{"compound": "Ta2Ti3N5", "space_group": "P-6m2", "method": "r2SCAN+D3(BJ)-ATM", "total magnetic moment per atom [μ_B/atom]": 0.28}
{"compound": "iron sulfide Fe5S4", "space_group": "I4/m", "method": "DFT-PBEsol", "total magnetic moment per atom [μ_B/atom]": 0.47}
{"compound": "Co3Ag2Cu3 intermetallic", "space_group": "P3m1", "method": "HSE12s", "remark": "doubtful: the cell isn't fully relaxed", "total magnetic moment per atom [μ_B/atom]": 0.77}
{"compound": "CoCu5", "space_group": "P4/mmm", "system": "on the lattice of CoPt5", "method": "vdW-DF-C09", "total magnetic moment per atom [μ_B/atom]": 0.30}
{"compound": "CrAl", "space_group": "Cmcm", "method": "PBEsol+SOC", "total magnetic moment per atom [μ_B/atom]": 0.31}
{"compound": "WV2S2Se4", "space_group": "Cm", "method": "rVV10", "total magnetic moment per atom [μ_B/atom]": 0.15}
{"compound": "vanadium molybdenum fluoride VMoF6", "space_group": "R-3", "system": "uniaxial [11-20] strain of +1.5%", "method": "DFT-PBEsol", "total magnetic moment per atom [μ_B/atom]": 0.62}
{"compound": "iron lead fluoride FePbF6", "space_group": "R-3", "system": "constrained to the FeSnF6 lattice", "method": "DFT-PBEsol", "total magnetic moment per atom [μ_B/atom]": 0.25}
{"compound": "cobalt aluminum indium germanide Co4AlIn2Ge", "space_group": "Pmmm", "method": "r2SCAN+rVV10", "total magnetic moment per atom [μ_B/atom]": 0.34}
{"compound": "Ta5Fe intermetallic", "space_group": "P4/mmm", "method": "DFT-HSE06", "total magnetic moment per atom [μ_B/atom]": 0.08}
{"compound": "Cr2SiMoC4", "space_group": "P3m1", "method": "DFT-HSE06", "total magnetic moment per atom [μ_B/atom]": 0.72}
{"compound": "palladium nickel fluoride PdNiF6", "space_group": "R-3", "method": "DFT-r2SCAN", "total magnetic moment per atom [μ_B/atom]": 0.25, "experiment": "saturation moment per atom 0.177 μB (LiSbF6 type, 4.2 K, magnetization vs 1/H)"}